{"compound": "gas-phase silylation reaction Ga(C2H5)3 + Si2H6 → Ga(C2H5)2(SiH3) + SiH3CH2CH3", "method": "r2SCAN-D4//ωB97X-D3(BJ)", "remark": "not checked against measurements", "molar reaction enthalpy Δ_rH at T = 298 K [kJ mol⁻¹]": -27.3}
{"compound": "amorphous Ga2O3", "system": "H atom (neighbours Ga at 1.56 Å (which has 3 O), Ga at 1.92 Å (4 O); nearest O at 2.17 and 2.56 Å) at an O vacancy holding one H (charge +1; as H on metal; the missing O was bonded to 4 Ga; nearest metals Ga at 1.8 Å, Ga at 2.1 Å, Ga at 2.2 Å, Ga at 2.3 Å and Ga at 3.4 Å)", "method": "r2SCAN", "remark": "such values missed their lab check, which had only other elements; a learned potential made the glass", "electric quadrupole coupling constant C_Q of the ²H nucleus [MHz]": 0.085, "quadrupole asymmetry parameter η": 0.32}
{"compound": "clean Mo(110)", "system": "Cl atom (bonded to Mo, and to 3 Mo of the surface; one of 2 alike) of intact adsorbed MoCl5, coverage 0.89 per nm²", "method": "RPBE ΔSCF on r2SCAN+rVV10 geometries", "remark": "not checked against measurements; may be in another magnetic state; at best metastable, as a reacted form is lower", "Cl 2p3/2 core-level shift (CLS) from Cl bound to H in gas-phase HCl after conversion to the vacuum scale by adding the adsorbate-free surface's work function [eV]": -3.46}
{"compound": "ZrO2:Ta,N (P21/c monoclinic) with 12.5% cation-site Ta and 6.25% anion-site N", "system": "stress-free, one quasi-random Zr28Ta4O60N4 cell", "method": "HSE06", "average low-frequency dielectric constant at constant strain": 20.5, "smallest principal static relative permittivity, strain-clamped": 16.9, "intermediate principal clamped static permittivity ε^S": 21.9, "largest principal static dielectric constant at fixed strain": 22.7}
{"compound": "diamond-cubic Ge", "system": "complex of an interstitial H atom and a substitutional Al impurity, at the measured lattice, charge 0, atom: Ge with 1 Al at 2.41 Å and 3 Ge at 2.43 to 2.44 Å, 2.4 Å from the defect", "method": "PBEsol ΔSCF on r2SCAN geometries", "remark": "such values missed their lab check; one k-point can split like atoms by about 0.3 eV", "binding-energy shift of the Ge 2p photoemission peak from its position in the defect-free material [eV]": -0.30}
{"compound": "PH3 adsorbed on bare Cu(100)", "system": "coverage 0.99 per nm², intact", "method": "r2SCAN+rVV10", "adsorption-induced deformation energy of the surface [eV]": 0.03, "adsorbate distortion energy [eV]": 0.04, "interaction energy (E_int) of the distorted fragments, adsorbate and surface [eV]": -1.12, "adsorption energy contribution from nonlocal vdW correlation [eV]": -0.21, "ΔE_ZPE on adsorption [eV]": 0.06, "highest harmonic vibrational frequency of the adsorbate [cm^-1]": 2406}
{"compound": "amorphous 1:4:1 indium-gallium-zinc oxide", "system": "In atom (with a share of the trapped electrons; neighbours O at 2.10, 2.13 and 2.59 Å; nearest metal In at 2.88 Å; 2.77 Å from the defect) at interstitial H (charge -1; as a hydroxyl; nearest metals Ga at 2.6 Å, In at 2.7 Å, In at 2.8 Å, In at 2.9 Å and Zn at 2.9 Å)", "method": "HSE06 on r2SCAN geometries", "remark": "such values missed their lab check, which had only other elements; a learned potential made the glass; metals trap two of the electrons, and in HSE06 such forms are almost never as stable as charge +1; includes a lasting rearrangement of the glass", "¹¹⁵In NMR quadrupolar coupling parameter C_Q [MHz]": -517, "quadrupole asymmetry parameter η": 0.89}
{"compound": "[Pb(NH3)(H2O)5]²⁺(aq)", "system": "distorted pentagonal pyramidal, singlet", "method": "B3LYP-D4/C-PCM with no outer waters", "d(Pb–NH3) [Å]": 2.459, "min. Pb–water bond length [Å]": 2.622, "length of the longest lead–water bond [Å]": 2.753}